Ag₃Ca₃As₂Sb (space group P-62m)
functional: GGA-PBEsol
c44: 43.17 GPa
Hill-averaged Poisson ratio: 0.255
isotropic aggregate VP: 4.428 km/s
polycrystalline transverse sound velocity: 2.540 km/s
Debye temperature (elastic): 301.6 K

BiYLa (space group P4/nmm)
functional: PET-MAD-S 1.6 (machine-learned potential)
c44: 23.99 GPa
Hill-averaged Poisson ratio: 0.290
isotropic aggregate VP: 3.551 km/s
polycrystalline transverse sound velocity: 1.931 km/s
Debye temperature (elastic): 201.6 K

Co₄Rh₃Ru₅ (space group P3m1)
functional: MACE-MPA-0 (machine-learned potential)
c44: 110.6 GPa
Hill-averaged Poisson ratio: 0.277

Ga₂AuRhSr (space group P4/nmm)
functional: PET-MAD-S 1.6 (machine-learned potential)
c44: 31.60 GPa
Hill-averaged Poisson ratio: 0.325
isotropic aggregate VP: 3.831 km/s
polycrystalline transverse sound velocity: 1.952 km/s
Debye temperature (elastic): 239.2 K